Computed values

[r2SCAN+rVV10] bare cubic TaN(100), distorted, surface N atom (bonded to 4 Ta, and to Al of the adsorbate; 0.3 Å above the adsorbate-free surface's top heavy atom) beside intact adsorbed AlMe2(OiPr), coverage 0.65 per nm² (remark: the thin slab distorts; the surface is metastable, as it has a lower form): d_min(N–Ta) = 2.14 angstrom, maximum N–Ta bond length = 2.35 angstrom, surface–adsorbate N–Al bond length = 1.87 angstrom